{"compound": "SbPbAsO6", "space_group": "P312", "method": "DFT-PBE", "mean atomic volume [Å^3/atom]": 14.3}
{"compound": "pyrite-type TiO2", "space_group": "Pa-3", "method": "DFT-r2SCAN", "remark": "doubtful: it includes the strain energy of another functional's geometry", "formation energy [eV per atom]": -3.15, "measured": "TiO2 (rutile, P42/mnm): formation enthalpy -945 kJ/mol, or -3.26 eV/atom (298.15 K)"}
{"compound": "WMoSe₃Te", "space_group": "Pmn2₁", "system": "2D form, 1 layer", "method": "HSEsol", "calculated energy gap [eV]": 1.83}
{"compound": "HfTiN₂", "space_group": "Pmmn", "method": "DFT-r2SCAN", "cell parameter a [Å]": 3.115, "b-axis lattice constant [Å]": 4.395, "lattice parameter c [Å]": 6.206, "density ρ [g/cc]": 9.941, "⟨dNN⟩ [Å]": 2.162, "min. internuclear distance [Å]": 2.137}
{"compound": "ilmenite-type CdTiO₃", "method": "DFT-PBEsol", "remark": "doubtful", "average electron effective mass [m_e]": 2.20}
{"compound": "PtTe", "space_group": "R3̄m", "system": "2D form, 3 layers", "method": "DFT-PBE", "work function [eV]": 4.49}
{"compound": "In3Ga3Al4Sb10", "space_group": "Pm", "method": "PBE+D3", "remark": "doubtful: the gap is so narrow that the bands may be inverted", "average electron effective mass [m_e]": 0.03}
{"compound": "tetragonal InTe", "space_group": "I4/mcm", "system": "(100) surface, 4.3 Å film", "method": "DFT-PBE", "surface energy [J/m2]": 0.15}
{"compound": "L10 FePd", "method": "DFT-PBE", "cell parameter a [Å]": 2.709, "lattice parameter c [Å]": 3.770, "density ρ [g/cc]": 9.740, "⟨dNN⟩ [Å]": 2.687, "min. internuclear distance [Å]": 2.687, "measured": "a = 2.73, c = 3.73 Å (L1_0, small primitive tetragonal cell)"}
{"compound": "GeCr₂SiSe₆", "system": "2D form", "method": "r2SCAN+rVV10", "maximum atom-resolved spin moment [μ_B]": 2.966}
{"compound": "chalcopyrite CuInSe₂", "space_group": "I4̄2d", "system": "Cd incorporated on the In sublattice (Cd(In)), 25% Cd", "method": "DFT (LDA)", "calculated occupied-unoccupied gap [eV]": 0.000}
{"compound": "Li₂CrO₃(010) surface", "space_group": "Cc", "system": "12.7 Å film", "method": "DFT (LDA)", "DOS near EF (about ±0.2 eV) [states/eV per atom]": 0.390, "spin polarization near the Fermi level [%]": 99.97, "maximum atom-resolved spin moment [μ_B]": 2.430}
{"compound": "W₂S₃Se", "space_group": "P3m1", "system": "neutral vacancy on the W sublattice (V(W)) (next to 3 S and 3 Se), 24-atom cell, from the pure elements", "method": "TPSS", "remark": "doubtful: it includes the strain energy of another functional's geometry", "formation energy [eV]": 5.26}
{"compound": "Tl2ClBr", "space_group": "R-3m", "system": "(11-20) surface, 4.5 Å film", "method": "DFT-PBEsol", "surface energy [J/m2]": 0.11}
{"compound": "chalcopyrite CdGeAs₂(110) surface", "system": "4.2 Å film", "method": "r2SCAN+D3(BJ)-ATM", "EA [eV]": 4.37}
{"compound": "CoAl₄(101̄1) surface", "space_group": "R3̄m", "system": "7.3 Å film", "method": "SevenNet-l3i5 (machine-learned potential)", "surface energy [J/m2]": 0.95}
{"compound": "SnGe₅C₆", "space_group": "P31m", "method": "PET-OMAD-S+D3(BJ) (machine-learned potential)", "mean atomic volume [Å^3/atom]": 12.3}
{"compound": "CsNa₂BO₃(100) surface", "space_group": "Pmmn", "system": "11.7 Å film", "method": "DFT-PBE", "surface energy [J/m2]": 0.54}
{"compound": "RuRh₅(100) surface", "space_group": "C2/m", "system": "5.7 Å film", "method": "DFT-PBEsol", "DOS near EF (about ±0.2 eV) [states/eV per atom]": 1.341}
{"compound": "PdNi3", "space_group": "Pmmn", "system": "(100) surface, 6.2 Å film", "method": "DFT (LDA)", "DOS near EF (about ±0.2 eV) [states/eV per atom]": 2.015, "spin polarization near the Fermi level [%]": -81.73, "maximum atom-resolved spin moment [μ_B]": 0.763}
{"compound": "L12 FeNi₃(111) surface", "system": "4.0 Å film", "method": "DFT-PBE", "total magnetic moment per atom [μB per atom]": 1.16}
{"compound": "BP(112̄0) surface", "space_group": "R3̄m", "system": "6.4 Å film", "method": "DFT-HSE06", "EA [eV]": 4.57}
{"compound": "FeNi₂(110) surface", "space_group": "Pmmm", "system": "4.0 Å film", "method": "DFT-PBEsol", "total magnetic moment per atom [μB per atom]": 1.40}
{"compound": "HfZrSe₄", "space_group": "C2/m", "system": "2D form, 1 layer", "method": "PET-OMat-S+D3(BJ) (machine-learned potential)", "energy of cleavage [J/m2]": 0.44}
{"compound": "wurtzite HgS", "space_group": "P63mc", "system": "In substituting for Hg, 1 in 18", "method": "DFT-r2SCAN", "remark": "doubtful: it includes the strain energy of another functional's geometry", "substitutional energy [eV]": -0.92}
{"compound": "Ca₃La₃CdPb", "space_group": "R3̄m", "method": "DFT-PBEsol", "C33 [GPa]": 67.17, "C44 [GPa]": 19.60, "maximum zone-centre vibrational frequency of the computational cell [cm^-1]": 232.3, "isotropic Poisson ratio (VRH)": 0.259, "aggregate compressional wave velocity VP [km s⁻¹]": 3.193, "vt (polycrystal) [km s⁻¹]": 1.821}
{"compound": "RuPdGe₂", "space_group": "P2₁", "method": "DFT-PBEsol", "remark": "doubtful", "DOS near EF (about ±0.2 eV) [states/eV per atom]": 0.173}
{"compound": "TiGa3", "system": "(100) film, about 8 Å thick, with Ge for the outermost Ga", "method": "DFT-r2SCAN", "work function [eV]": 4.34}
{"compound": "CrFeTe2", "space_group": "P-3m1", "system": "(11-20) surface, 4.0 Å film", "method": "DFT-PBEsol", "total magnetic moment per atom [μB per atom]": 1.23}
{"compound": "K2NiF4-type Ba₂RuO₄(001) surface", "space_group": "I4/mmm", "system": "6.8 Å film", "method": "DFT-PBE", "DOS near EF (about ±0.2 eV) [states/eV per atom]": 0.494, "spin polarization near the Fermi level [%]": -47.75, "maximum atom-resolved spin moment [μ_B]": 1.017}
{"compound": "PbGe", "space_group": "F4̄3m", "system": "neutral vacancy on the Ge sublattice (V(Ge)), 32-atom cell, Pb-rich", "method": "MACE-MPA-0 (machine-learned potential)", "formation energy [eV]": 0.41}
{"compound": "Pb₂CaWO₆", "space_group": "I4/m", "method": "DFT-PBEsol", "mean atomic volume [Å^3/atom]": 13.9}